| crystal | space group | system | functional | remark | ionization energy [eV] |
|---|---|---|---|---|---|
| Ag2GeO3(100) slab | No. 36 | top layer AgO, then GeO, from the bulk band edges | r2SCAN | - | 5.77 |
| CoGeTe3 | R-3 | (0001) surface, ending in 3 Te over Ge, from the bulk band edges | HSE06 | - | 5.04 |
| BaFe2(SeO3)4(001) slab | No. 13 | top layer O (out of SeO), then half a plane of Ba, Se (out of SeO) and O, from the bulk band edges | HSE06 | - | 7.28 |
| CsNiBr3 | P63/mmc | (11-20) surface, ending in Br over CsNiBr, from the bulk band edges | r2SCAN+U+rVV10 | - | 6.70 |
| AgBF4 | Pnma | (100) surface, ending in F over Ag, from the bulk band edges | r2SCAN | - | 7.17 |
| HgInPSe(11-20) slab | No. 160 | top layer HgInPSe, then HgInPSe, from the bulk band edges | HSE06 | - | 5.62 |
| CoPO3F·3H2O(101) slab | No. 2 | top layer 2 H (out of OH2), then O, FH, O (out of OH2) and OH, from the bulk band edges | HSE06 | - | 6.72 |
| Ba4P2O(112) slab | No. 139 | top layer half a plane of Ba, then Ba, from the bulk band edges | HSE06 | - | 2.43 |
| Ba2MnTeO6 | Fm-3m | (100) surface, ending in half a plane of Ba over O, from the bulk band edges | r2SCAN+U | - | 3.06 |
| Sr2Fe3O3Se2(110) slab | No. 55 | top layer half a plane of Fe, then Se, from the bulk band edges | HSE06 | - | 5.28 |
| lammerite (Cu3(AsO4)2) | P21/c | (010) surface, ending in 2 O over Cu, from the bulk band edges | r2SCAN | - | 6.87 |
| Y2MgHfO6 | P21/c | (010) surface, ending in half a plane of O over half a plane of O and YO, from the bulk band edges | r2SCAN | - | 7.35 |
| Lu2WO6(10-1) slab | No. 13 | top layer 2 O, then W, from the bulk band edges | HSE06 | - | 8.77 |
| CdSiAsP | I212121 | (001) surface, ending in half a plane of As over CdSi, from the bulk band edges | HSE06 | - | 5.77 |
| Ba2Ti6O13(001) slab | No. 12 | top layer O, then Ti (out of BaTi) and O, from the bulk band edges | r2SCAN+U | - | 3.32 |
| Ba2SrTi3O9(110) slab | No. 35 | top layer half a plane of SrO, then TiO2, from the bulk band edges | r2SCAN | - | 5.55 |
| CaBe2As2(0001) slab | No. 164 | top layer Be, then As, from the bulk band edges | r2SCAN | - | 4.69 |
| Ba2Nb2O7(100) slab | No. 36 | top layer Ba2Nb2O7, then Ba2Nb2O7, from the bulk band edges | HSE06 | - | 6.19 |
| AgCuIn2Te4(110) slab | No. 82 | top layer CuInTe2, then Te, from the bulk band edges | r2SCAN+rVV10 | - | 5.00 |
| Cu2GaAlTe4(103) slab | No. 121 | top layer half a plane of Cu, then Te and Al, from the bulk band edges | r2SCAN+rVV10 | - | 4.73 |
| Al2GeSe(101) slab | No. 122 | top layer half a plane of Al, then Se, from the bulk band edges | r2SCAN | - | 5.14 |
| 4H-BaSrMn2O6(10-10) slab | - | top layer half a plane of Ba2O2, then 2 O, from the bulk band edges | HSE06 | - | 5.27 |
| Sm3InS6 | Pnnm | (100) surface, ending in half a plane of S over S, from the bulk band edges | r2SCAN | 4f levels left out | 6.06 |
| Rh2O3(II) | - | (010) facet, top layer O, then 2 O, from the bulk band edges | HSE06 | - | 7.01 |